Computed values

compound & symmetry & method & remark & highest-frequency Γ mode without LO–TO splitting [cm^-1] \\
\hline
Sc3Ir2Ga4 & C2/m & PET-MAD-S 1.6 (machine-learned potential) & without LO-TO splitting & 268 \\
La6GeTe3S2 & C2/m & SevenNet-l3i5 (machine-learned potential) & without LO-TO splitting & 214 \\
IrCo4Ni2 & R3m & MACE-MPA-0 (machine-learned potential) & without LO-TO splitting & 241 \\
VNi8 & I4/mmm & MEAM (force field) & without LO-TO splitting & 407 \\
BaCuCrAs2 & I-4m2 & GGA-PBEsol & without LO-TO splitting & 262 \\
AgInZrTe3 & P2_1/m & PET-OMat-S (machine-learned potential) & without LO-TO splitting & 194 \\
La6C2N & C2/m & GGA-PBEsol & without LO-TO splitting & 393 \\
Cs3ClBr2 & P-3m1 & GGA-PBEsol & without LO-TO splitting & 122 \\
SrRhSn & P4/nmm & PET-OMAD-S (machine-learned potential) & without LO-TO splitting & 194 \\
LaSnSe & I4/mmm & PET-OMAD-S (machine-learned potential) & without LO-TO splitting & 140 \\
V8Ir & I4/mmm & GGA-PBEsol & without LO-TO splitting & 342 \\
CaIn2Ge2 & P-3m1 & PET-OMat-S (machine-learned potential) & without LO-TO splitting & 172 \\